Simulation summary

## ordered TaAs₀.₅P₀.₅ (Imm2), ordering with Imm2 symmetry, 33% of pairs unlike
PET-OMat-S (machine-learned potential) results
ΔHf: -0.71 eV/atom

## WMoP2As2 (Cm)
PET-OMat-S (machine-learned potential) results
ΔHf: -0.28 eV/atom